The (001) surface of MgCd4O5 in I4/m (6.9 Å film) was studied in HSE12, where its E_vac − E_CBM equals 3.7 eV.
ordered Zn0.5Hg0.5Te0.125S0.125Se0.75 in Pm was studied in r²SCAN, where its excess enthalpy over a mechanical mixture of R3m Zn2Hg2SSe3 and R3m Zn2Hg2TeSe3 equals 1.631 meV/atom.
Within HSE06, CV2 in P-3m1 is found to have a density of states N(E) averaged over approximately EF ± 0.4 eV of 0.327 states/eV per atom.
The (110) surface plane of RhAl8 in I4/mmm (11.9 Å film) was studied in rev-vdW-DF2, where its density of states N(E) averaged over approximately EF ± 0.2 eV equals 0.519 states/eV per atom.
Within vdW-DF-cx, the (010) surface plane of TaMoSi in Ima2 (6.0 Å film) is found to have a calculated band gap of 0.0 eV.
Within PBEsol+DMFT, the point defect Fe_Mn in ScMnGe in P4/nmm (1 in 8) is found to have a maximum dynamically screened moment of a d shell in the paramagnetic state of 2.360 μ_B and a largest instantaneous d-shell moment m_inst of 2.863 μ_B.
The point defect V_Si^0 (site 3 of 5) in ordered Ge0.6875Si0.3125 in Cm (48-atom cell) was studied in r²SCAN (remark: doubtful), where its net spin magnetization integrated over the cell equals 0.222 μ_B and its max. atomic spin moment ms equals 0.024 μ_B.
Within GW (G0W0 from r²SCAN), Ga substituting for Al (site 1 of 3) in InAl3N4 in R3m (1 in 12) is found to have a calculated largest spacing between adjacent energy levels near the Fermi level of 2.566 eV and a calculated electronic gap between occupied and empty levels of 2.566 eV.
The (001) surface plane of LaFeF6 in Fm-3m (8.5 Å film) was studied in HSE12, where its magnetic moment per atom equals 0.6 μB/atom.
Within PBEsol, V3PtN in Pm-3m is found to have a density of states N(E) averaged over approximately EF ± 0.4 eV of 0.924 states/eV per atom.
Ba2Pd3Ga4Sn in C222 was studied in r²SCAN, where its length of lattice vector a equals 6.366 Å, its lattice constant b equals 6.394 Å and its length of lattice vector c equals 10.94 Å.
Within SG4, the (100) surface plane of Au7CuAl2 in I4/mmm (4.1 Å film) (remark: doubtful: it includes the strain energy of another functional's geometry) is found to have a surface formation energy of 1.1 J m-2.
Within r²SCAN-L, L21 ScPd2Al is found to have a density of states N(E) averaged over approximately EF ± 0.2 eV of 0.487 states/eV per atom and an avg. Fermi velocity vF of 6.257 10⁵ m/s.
Within BLYP, a neutral Hf vacancy in a sheet of Hf2TiTe6 (27-atom cell) is found to have a work function of 5.0 eV.
The point defect Ag_Pt^0 in Mo6PtAg in Pm-3 (32-atom cell, from the pure elements) was studied in OFR2 (remark: doubtful: it includes the strain energy of another functional's geometry), where its ΔEf equals 2.0 eV.
Within MACE-MPA-0 (machine-learned potential), In3PSb2 in Cm is found to have a θD from the mean sound velocity of 192.7 K.
A (100)-oriented film of YHfSb (about 8 Å thick (on the ordered crystal's own axes)) was studied in HSE06, where its calculated band gap equals 0.0 eV.
Within PBEsol, Pd4Au5 in I4/mmm is found to have a density of states N(E) averaged over approximately EF ± 0.2 eV of 0.549 states/eV per atom.
Within vdW-DF-cx, MoN in P63/mmc is found to have a density of states N(E) averaged over approximately EF ± 0.4 eV of 0.443 states/eV per atom.
ordered WSe1.75S0.25 in Cm was studied in PET-OMat-S+D3(BJ) (machine-learned potential), where its excess enthalpy over a mechanical mixture of P63/mmc WSe2 and P63/mmc WS2 equals 1.089 meV/atom.
The (010) surface plane of ReFeP in Pnma (7.5 Å film) was studied in PBEsol, where its magnetic moment per atom equals 0.3 μB/atom.
Fe substituting for Pt in A15 Mo3Pt in Pm-3n (1 in 8) was studied in PET-OMat-S (machine-learned potential), where its energy of substitution equals 1.0 eV.
The (11-20) surface plane of UHg2 in P6/mmm (5.1 Å film) was studied in PBEsol, where its magnetic moment per atom equals 1.2 μB/atom.
Ti substituting for Hf in a sheet of HfS2 (6.25% Ti) was studied in rev-vdW-DF2, where its E_vac − E_CBM equals 5.6 eV.
B substituting for C (next to 3 Nb and 3 Zr) in ZrNb3C4 in R-3m (1 in 16) was studied in PBEsol, where its density of states N(E) averaged over approximately EF ± 0.4 eV equals 0.338 states/eV per atom.
Within PBEsol, the (100) surface plane of HfZrCoSi2 in I-4m2 (3.8 Å film) is found to have a ⟨dNN⟩ of 2.464 Å, a slab thickness d between the centres of the outermost atoms of 3.183 Å and a minimum distance between any two atoms of 2.333 Å.
Within PBEsol, VO2 (vanadium(IV) oxide) in Cmcm is found to have a formation enthalpy of -2.4 eV per atom. As measured, VO2 (P21/c) has a formation enthalpy of -172 kcal/mol (298 K).
A neutral O vacancy (5-fold site) in Ca6RuO8 in I4/mmm (30-atom cell) was studied in PBEsol, where its displacement d_max of the most displaced host atom equals 0.452 Å.
Re substituting for Mo in NbMoCr4 in F-43m (1 in 4) was studied in r²SCAN, where its energy of substitution equals -0.2 eV.
Au2Cu in P-62m was studied in PBEsol, where its density of states N(E) averaged over approximately EF ± 0.4 eV equals 0.323 states/eV per atom.
Within BLYP+U, Mo substituting for Al in rhombohedral LaAlO3 in R-3c (1 in 8) is found to have a net spin magnetization integrated over the cell of 3 μ_B and a max. atomic spin moment ms of 1.876 μ_B.
Within HSE06, the (010) surface plane of Ba2AgCu in P2_1/m (4.6 Å film) is found to have a VBM depth below vacuum of 2.5 eV.